DFT results

| formula | case | theory | WBI of the Sn–O bond to the leaving group | IAO charge on the central Sn atom [e] | intrinsic atomic orbital (IAO) charge of the departing oxygen [e] |
|---|---|---|---|---|---|
| transition state in the aqueous cleavage of the Sn-O bond of Sn(OH)3-OZn(OH)(H2O)2 (a cluster model of an oxide of In, Ga, Zn or Sn, such as IGZO or ITO) by acid hydrolysis with H3O⁺ | 3 further explicit waters, etchant at 1 mol/L, hydrolysis; at this point: Sn-O breaks and H transfer | ωB97M-V/SMD//B3LYP-D4 | 0.19 | 1.96 | -0.88 |
| the third transition state in the aqueous cleavage of the Sn-O bond of Sn(OH)2F-OSn(OH)3 (a cluster model of SnO2) by H2O2 (keeping its O-O bond) | 3 further explicit waters, etchant at 1 mol/L, a path on which the metal first binds the new group; at this point: Sn-O breaks and H transfer | ωB97M-V/SMD//B3LYP-D4 | 0.03 | 1.99 | -0.88 |